{"compound": "*NH3 + *Br → *NH2 + *HBr on Mo(111)", "method": "harmonic transition-state theory on optB88-vdW//rev-vdW-DF2", "remark": "the same calculation in rev-vdW-DF2 missed its lab check on barriers", "log10 of the forward rate constant in s⁻¹ (200 °C, per site at unit coverages)": -7.1, "log10 of the forward rate constant in s⁻¹ (300 °C, per site at unit coverages)": -3.7, "log10 of the forward rate constant in s⁻¹ (400 °C, per site at unit coverages)": -1.3, "log10 of the backward rate constant in s⁻¹ (300 °C, per site at unit coverages)": 11.3}
{"compound": "C2H5* → CH3* + CH2* on Rh(211)", "method": "harmonic transition-state theory on r²SCAN+rVV10//rev-vdW-DF2", "remark": "the same calculation in rev-vdW-DF2 missed its lab check on barriers; the slab's lower magnetic state isn't used", "log10 of the forward rate constant in s⁻¹ (200 °C)": 3.1, "log10 of the forward rate constant in s⁻¹ (300 °C)": 4.8, "log10 of the forward rate constant in s⁻¹ (400 °C)": 6.1, "log10 of the backward rate constant in s⁻¹ (300 °C, per site at unit coverages)": 2.9}
{"compound": "reaction of adsorbed N,N'-dimethylacetamidinate with adsorbed CH3OH to give adsorbed N,N'-dimethylacetamidine and adsorbed CH3O on Ru(0001)", "system": "HMe-amd: N,N'-dimethylacetamidine, Me-amd: N,N'-dimethylacetamidinate", "method": "harmonic transition-state theory on rev-vdW-DF2", "remark": "this method missed its lab check on barriers", "log10 of the forward rate constant in s⁻¹ (200 °C, per site at unit coverages)": 11.2, "log10 of the forward rate constant in s⁻¹ (300 °C, per site at unit coverages)": 11.2, "log10 of the forward rate constant in s⁻¹ (400 °C, per site at unit coverages)": 11.1, "log10 of the backward rate constant in s⁻¹ (300 °C, per site at unit coverages)": 10.3}
{"compound": "the reaction CCH2CH2C* → CCH2CHC* + H* on Ir(211)", "method": "harmonic transition-state theory on rev-vdW-DF2", "remark": "this method missed its lab check on barriers", "log10 of the forward rate constant in s⁻¹ (200 °C)": 4.4, "log10 of the forward rate constant in s⁻¹ (300 °C)": 6.0, "log10 of the forward rate constant in s⁻¹ (400 °C)": 7.0, "log10 of the backward rate constant in s⁻¹ (300 °C, per site at unit coverages)": 4.0}